Y2Mo2O7 (Fd-3m, no. 227), uniaxial strain ∥ [001]: +0.8% by SevenNet-l3i5 (machine-learned potential) -> ΔE vs. the undeformed cell 0.459 meV atom⁻¹, uniaxial stress (tension positive) 1.437 GPa
CaCu3PdZn2 (Fmm2, no. 42), -0.8% equibiaxial strain in (001) by PBEsol -> ΔE vs. the undeformed cell 1.196 meV atom⁻¹, average of the two in-plane principal stresses (tension taken as positive) -1.553 GPa
YSc3Pd8Cu4 (Immm, no. 71), +1.5% [001] uniaxial strain, lateral dimensions fixed by PET-OMat-S (machine-learned potential) -> ΔE vs. the undeformed cell 2.068 meV atom⁻¹, uniaxial stress (tension positive) 2.758 GPa
Ca2MnBiO6 (C2/m, no. 12), uniaxial strain ∥ [010]: -1.6% by MACE-MPA-0 (machine-learned potential) -> ΔE vs. the undeformed cell 1.854 meV atom⁻¹, uniaxial stress (tension positive) -2.836 GPa
zinc blende AlAs, -1% equibiaxial strain in (001) by PBEsol -> ΔE vs. the undeformed cell 1.611 meV atom⁻¹, average of the two in-plane principal stresses (tension taken as positive) -1.109 GPa
L12 TiPd3, -1.2% equibiaxial strain in (111) by optB88-vdW -> ΔE vs. the undeformed cell 5.068 meV atom⁻¹, average of the two in-plane principal stresses (tension taken as positive) -4.720 GPa
Ti4WCu3 (P4/mmm, no. 123), -3% equibiaxial strain in (100) by CHGNet 0.3.0 (machine-learned potential) -> ΔE vs. the undeformed cell 4.761 meV atom⁻¹, average of the two in-plane principal stresses (tension taken as positive) -1.651 GPa
Ir2Rh3Ag (P3m1, no. 156), uniaxial strain ∥ [0001]: -0.75% by PET-MAD-S 1.6 (machine-learned potential) -> ΔE vs. the undeformed cell 0.966 meV atom⁻¹, uniaxial stress (tension positive) -2.780 GPa
Au2Pb (Fd-3m, no. 227), -1.5% equibiaxial strain in (001) by r2SCAN -> ΔE vs. the undeformed cell 3.424 meV atom⁻¹, average of the two in-plane principal stresses (tension taken as positive) -1.451 GPa
In3AlNAs3 (P3m1, no. 156), +2.4% equibiaxial strain in (0001) by vdW-DF -> ΔE vs. the undeformed cell 9.880 meV atom⁻¹, average of the two in-plane principal stresses (tension taken as positive) 2.389 GPa
Mn3N2 (I4/mmm), +2% biaxial strain in the (001) plane by PBEsol (remark: not the ground state) -> ΔE vs. the undeformed cell 9.323 meV atom⁻¹, average of the two in-plane principal stresses (tension taken as positive) 7.918 GPa
2H-MoTe2 (P63/mmc, no. 194), shear strain of +2.25% between the [1-100] and [0001] directions by rVV10 -> ΔE vs. the undeformed cell 0.675 meV atom⁻¹, shearing stress 0.359 GPa
ordered InP0.8Sb0.2 (I-4m2, no. 119), uniaxial strain ∥ [001]: +0.75% by GFN1-xTB (tight binding) -> ΔE vs. the undeformed cell 0.261 meV atom⁻¹, uniaxial stress (tension positive) 0.320 GPa
ordered Cd0.125Hg0.375Zn0.5Se (P3m1, no. 156), +0.8% equibiaxial strain in (10-10) by PBEsol -> ΔE vs. the undeformed cell 0.836 meV atom⁻¹, average of the two in-plane principal stresses (tension taken as positive) 0.664 GPa
Sr2Cu2Al (R-3m, no. 166), -2.4% equibiaxial strain in (0001) by r2SCAN+SOC (remark: doubtful) -> ΔE vs. the undeformed cell 12.91 meV atom⁻¹
CdCN2 (R-3m), -1.6% biaxial strain in the (0001) plane by PBEsol -> ΔE vs. the undeformed cell 3.006 meV atom⁻¹, average of the two in-plane principal stresses (tension taken as positive) -2.186 GPa
hexagonal GeSb4Te7 (P-3m1), +1.5% shear strain between [0001] and [1-100] by SCAN+rVV10 -> ΔE vs. the undeformed cell 0.680 meV atom⁻¹, shearing stress 0.478 GPa
C10H8N6 (P21/c), +3.38% shear strain between [100] and [010] by rVV10 -> ΔE vs. the undeformed cell 0.276 meV atom⁻¹, shearing stress 0.275 GPa
Pb4SSe2Te (C2/m), +1.5% biaxial strain in the (001) plane, other dimensions held by PET-OMAD-S (machine-learned potential) -> ΔE vs. the undeformed cell 4.723 meV atom⁻¹, average of the two in-plane principal stresses (tension taken as positive) 1.644 GPa
LaYScAlO6 (R3, no. 146), +1.6% equibiaxial strain in (0001) by MACE-MPA-0+D3(BJ) (machine-learned potential) -> ΔE vs. the undeformed cell 7.411 meV atom⁻¹, average of the two in-plane principal stresses (tension taken as positive) 6.203 GPa
ScRh4In3 (R-3m, no. 166), shear strain of +4.5% between the [1-100] and [0001] directions by PET-OMat-S (machine-learned potential) -> ΔE vs. the undeformed cell 5.401 meV atom⁻¹, shearing stress 2.384 GPa
Mg2RhCuO6 (R3, no. 146), +3% [11-20] uniaxial strain, lateral dimensions fixed by r2SCAN -> ΔE vs. the undeformed cell 7.416 meV atom⁻¹, uniaxial stress (tension positive) 8.095 GPa
WC-type NbN, shear strain of +1.5% between the [0001] and [11-20] directions by CHGNet 0.3.0 (machine-learned potential) -> ΔE vs. the undeformed cell 0.483 meV atom⁻¹, shearing stress 0.934 GPa
kesterite Cu2ZnSnSe4 (I-4, no. 82), shear strain of +1.5% between the [100] and [001] directions by PBEsol -> ΔE vs. the undeformed cell 0.552 meV atom⁻¹, shearing stress 0.525 GPa
Sc2Pd2Pb (P4/mbm, no. 127), -1.5% equibiaxial strain in (110) by r2SCAN -> ΔE vs. the undeformed cell 4.063 meV atom⁻¹, average of the two in-plane principal stresses (tension taken as positive) -2.383 GPa
Ta2Nb2VC5 (R3m), +0.75% biaxial strain in the (0001) plane by r2SCAN (remark: doubtful) -> ΔE vs. the undeformed cell 2.034 meV atom⁻¹
FeCo3Pd (P-1), +1.5% uniaxial strain along [010], other dimensions held by EAM (force field) -> ΔE vs. the undeformed cell 2.116 meV atom⁻¹, uniaxial stress (tension positive) 3.682 GPa
Ta5Ru (Cmmm), +3% shear strain between [010] and [100] by SevenNet-0 (machine-learned potential) -> ΔE vs. the undeformed cell 1.137 meV atom⁻¹, shearing stress 0.705 GPa
KTaO3 (Pm-3m, no. 221), +1% equibiaxial strain in (110) by r2SCAN -> ΔE vs. the undeformed cell 3.055 meV atom⁻¹, average of the two in-plane principal stresses (tension taken as positive) 4.070 GPa
W (Pm-3n, no. 223), uniaxial strain ∥ [111]: -2% by SevenNet-l3i5 (machine-learned potential) -> ΔE vs. the undeformed cell 3.914 meV atom⁻¹, uniaxial stress (tension positive) -3.796 GPa
RhSn2 (I4/mcm), -1% biaxial strain in the (001) plane by r2SCAN (remark: doubtful) -> ΔE vs. the undeformed cell 2.718 meV atom⁻¹
Sr2Sc2O5 (P4/mmm), -1% uniaxial strain along [100] by SCAN+rVV10 -> ΔE vs. the undeformed cell 0.144 meV atom⁻¹, uniaxial stress (tension positive) -0.378 GPa